{"formula": "Sr2Al2Si2P5N", "sg": "P1", "xc": "PET-OMAD-S (machine-learned potential)", "formation energy [eV per atom]": -0.7}
{"formula": "tetragonal LiFe2SiP", "sg": "I4mm", "xc": "vdW-DF2", "density of states within about 0.2 eV of the Fermi level [states/eV per atom]": 0.556}